r2SCAN+rVV10 predicts that a palladium interstitial defect in tetragonal ordered Mg₀.₅Zn₀.₅Se (P4̄m2) (an ordered alloy) (remark: this charge state isn't settled) has a nearest-neighbor Pd-Zn distance (charge state +2) of 2.72 Å.